{"compound": "Ba2TaSnO6", "space_group": "Fm-3m, No. 225", "system": "1 + 1 superlattice", "method": "DFT-PBE", "remark": "doubtful: it includes the strain energy of another functional's geometry", "energy of formation [eV/atom]": -2.6}
{"compound": "Ga2SeS", "system": "sheet", "method": "HSE06@PBE", "remark": "doubtful", "ionization energy [eV]": 6.4}
{"compound": "Sn2SSe", "space_group": "P3m1", "method": "DFT-PBEsol", "energy of formation [eV/atom]": -0.4}
{"compound": "Rb2SnCdI6", "space_group": "P4/m, No. 83", "method": "PET-OMat-S (machine-learned potential)", "energy of formation [eV/atom]": -1.0}
{"compound": "Bi2Te3", "system": "sheet", "method": "PBE+D3(BJ)", "lattice constant a [Å]": 4.341, "mean distance to the nearest neighbour [Å]": 3.089, "height between the outermost atoms [Å]": 7.577}
{"compound": "Ni2SnBi", "space_group": "P-6m2", "system": "1 + 1 superlattice", "method": "LAK", "remark": "doubtful: it includes the strain energy of another functional's geometry", "energy of formation [eV/atom]": 0.1}
{"compound": "Ti2PdPtGeSi", "space_group": "Pmm2, No. 25", "system": "1 + 1 superlattice", "method": "PET-MAD-S 1.6+D3(BJ) (machine-learned potential)", "shear modulus (Hill average) [GPa]": 64.08, "Young's modulus (Hill average) [GPa]": 169.0, "highest zone-centre vibration of the computed cell [cm⁻¹]": 334.4, "Poisson's ratio (Hill average)": 0.319, "longitudinal speed of sound in a polycrystal [km/s]": 5.414, "transverse speed of sound in a polycrystal [km/s]": 2.793}
{"compound": "AuAgSn2", "space_group": "Pmma, No. 51", "method": "PBE+D3(BJ)", "computed band gap [eV]": 0.0}